Simulation summary

Task: estimate the r2SCAN result for BaNiGa4 (Pmma).
Answer: lightness (L*) 80, a* value -1, b* -1 and chroma C* 1

Q: What does r2SCAN give for CuMg30MnO32 (P4/mmm, #123)?
A: The TMF is 375 K, the Curie–Weiss temperature is -107 K and the magnon bandwidth is 301 meV.

Task: estimate the r2SCAN result for YMn6As4 (P-6m2, #187).
Answer: dNN(Mn–As) 2.49 Å and dNN(Y–As) 2.98 Å

Task: estimate the r²SCAN+U+rVV10 result for MnGe5Cl12 (C2/m, #12).
Answer: spin splitting between the valence band edges 0.04 eV and absolute difference between majority- and minority-spin CBM energies 0.00 eV

Task: estimate the r2SCAN result for Ca2LaNi2Pt7 (R-3m, #166).
Answer: volume 17.8 Å^3/atom

Q: What does r²SCAN+rVV10 give for Ca2SnSe3 (Immm, #71)?
A: The number of 5s electrons per tin atom in filled states is 1.9, the Sn 5s-band center vs. VBM (occupied states) is -5.68 eV, the number of 5p electrons per tin atom in filled states is 1.7, the number of 4p electrons per selenium atom in filled states is 5.1 and the Se 4p-band center vs. VBM (occupied states) is -2.73 eV.

Q: What does r2SCAN give for Ir6GaAl5 (Cmmm, #65)?
A: The absorption cross section per unit volume of a small sphere in water from 400 to 700 nm is 15 μm²/μm³ and the absorption cross section per unit volume of a small sphere in water from 700 to 1350 nm is 6.4 μm²/μm³.

Task: estimate the r2SCAN result for Ti5C4O (C2/m, #12).
Answer: average volume of titanium atoms by Bader partitioning 7.9 Å^3, average volume of carbon atoms by Bader partitioning 12.6 Å^3 and average volume of oxygen atoms by Bader partitioning 11.0 Å^3

Task: estimate the r2SCAN result for Sr2Pt(OH)8 (P21/c).
Answer: number of 5d electrons per platinum atom in filled states 7.7, Pt 5d-band center vs. VBM (occupied states) -3.25 eV, number of 2p electrons per oxygen atom in filled states 5.1, O 2p-band center vs. VBM (occupied states) -3.34 eV, number of 1s electrons per hydrogen atom in filled states 0.3 and H 1s-band center vs. VBM (occupied states) -6.13 eV

Task: estimate the r²SCAN+rVV10 shifted to the HSE06 gap result for C12H13N7O3 (P-1, #2).
Answer: static index of refraction (electronic only) 1.77, electronic dielectric constant 3.14, n(589 nm) 1.82, static electronic birefringence 0.419, birefringence Δn at 589 nm 0.463 and Abbe number 21

Q: What does r2SCAN give for YNi2Zn10 (Cmcm, #63)?
A: The theoretical band gap is 0.00 eV.

Task: estimate the r2SCAN result for CmFePO (P4/nmm, #129).
Answer: number of 3p electrons per phosphorus atom in filled states 3.9, occupied P 3p band centre relative to EF -3.99 eV, number of 2p electrons per oxygen atom in filled states 4.7 and occupied O 2p band centre relative to EF -4.64 eV

Task: estimate the r2SCAN result for SrCo2Ga2 (I4/mmm, #139).
Answer: net magnetization 0.00 μB per atom

Task: estimate the r2SCAN result for YVPt2Sn2 (Pmn2_1, #31).
Answer: electron effective mass m* 1.40 m_0

Task: estimate the r2SCAN result for Hf2W2C3 (C2/m, #12).
Answer: stiffness matrix element C46 -17.9 GPa

Q: What does r2SCAN give for Pd8Al17Si4 (I4_1/a, #88)?
A: The stiffness matrix element C11 is 212 GPa, the stiffness matrix element C12 is 91.4 GPa, the stiffness matrix element C13 is 86.7 GPa, the stiffness matrix element C33 is 166 GPa, the stiffness matrix element C44 is 35.6 GPa and the stiffness matrix element C66 is 48.4 GPa.

Q: What does r2SCAN give for CeAuO (P4/nmm, #129)?
A: The dNN(Ce–O) is 2.33 Å and the nearest-neighbour Au–Au distance is 3.09 Å.

Task: estimate the r²SCAN+U result for Tl2FeTiO6 (R3, #146).
Answer: N_6s(EF) of Tl in states/(eV·Tl atom) 0.30, N_6p(EF) of Tl in states/(eV·Tl atom) 0.020, N_3d(EF) of Fe in states/(eV·Fe atom) 0.12, N_3d(EF) of Ti in states/(eV·Ti atom) 0.12 and N_2p(EF) of O in states/(eV·O atom) 0.072

Q: What does r²SCAN+U+rVV10 give for Cs3ZnMn2Cl9 (R3m, #160)?
A: The mn* parallel to the (001) plane is 0.62 m_0 and the conduction-band effective mass along c is 1.9 m_0.

Task: estimate the r2SCAN result for Er2Al3Ge4 (Cmce, #64).
Answer: N_5d(EF) of Er in states/(eV·Er atom) 0.34, N_3p(EF) of Al in states/(eV·Al atom) 0.11, N_4s(EF) of Ge in states/(eV·Ge atom) 0.034 and N_4p(EF) of Ge in states/(eV·Ge atom) 0.14

Q: What does r²SCAN+U give for ZnCrF5 (P2_1/c, #14)?
A: The dNN(Cr–F) is 1.88 Å and the dNN(Zn–F) is 1.91 Å.

Task: estimate the r2SCAN result for ThMg3Rh4 (R-3m, #166).
Answer: lightness (L*) 80, a* value -2, b* -1 and chroma C* 2

Task: estimate the r²SCAN+U result for Sr4Mn3O10 (I4/mmm, #139).
Answer: dNN(Mn–O) 1.90 Å and dNN(Sr–O) 2.51 Å

Q: What does r2SCAN give for Ta2MnRu (P4/mmm, #123)?
A: The bulk modulus B is 265 GPa.

Task: estimate the r2SCAN result for Ba2GaGe3 (Fmmm, #69).
Answer: average interband contribution to Im(ε) in the 800–2500 nm range 22

Q: What does r²SCAN+U give for Ba2MnNbO6 (I4/mmm, #139)?
A: The DOS effective mass md* of the conduction band is 2.1 m_0, the effective density of states in the conduction band at 300 K is 7.5e+19 cm^-3, the energy separation to the next conduction band of the same spin is 1.21 eV, the hole effective mass is 0.77 m_0, the m*_DOS,h is 1.9 m_0 and the hole effective density of states (Nv) at 300 K is 6.4e+19 cm^-3.

Task: estimate the r²SCAN+rVV10 result for Ag2ScAlTe4 (I-4, #82).
Answer: Vzz at the Sc nucleus -1.18 ×10²¹ V/m², asymmetry parameter of the electric field gradient at Sc 0.00, absolute value of the nuclear quadrupole coupling constant of scandium 6.25 MHz, position of the highest-frequency peak in the scandium NQR spectrum 1.34 MHz, Vzz at the Al nucleus -0.075 ×10²¹ V/m² and asymmetry parameter of the electric field gradient at Al 0.00

Q: What does r2SCAN give for Ba2ScPt4Ga3 (P-4m2, #115)?
A: The Vzz at the Ba nucleus is -3.20 ×10²¹ V/m², the asymmetry parameter of the electric field gradient at Ba is 0.11, the absolute value of the nuclear quadrupole coupling constant of barium is 18.2 MHz, the position of the highest-frequency peak in the barium NQR spectrum is 9.14 MHz, the Vzz at the Sc nucleus is 2.50 ×10²¹ V/m² and the asymmetry parameter of the electric field gradient at Sc is 0.00.

Task: estimate the r²SCAN+rVV10 result for C12H13ClN2O3 (P21).
Answer: theoretical band gap 3.49 eV

Task: estimate the r2SCAN result for CaIn6 (P4/nbm, #125).
Answer: nearest-neighbour In–In distance 2.78 Å and dNN(Ca–In) 3.44 Å

Task: estimate the HSE06 result for MnFe3Sn2(PO4)6 (R3).
Answer: theoretical Eg (direct) 1.32 eV and theoretical band gap with SOC 1.24 eV

Q: What does r2SCAN give for HfTaFe2 (Fm-3m, #225)?
A: The plasma frequency is 3.91 eV, the vF,rms is 3.85 ×10⁵ m/s and the ρ·λ is 13.1 ×10⁻¹⁶ Ω m².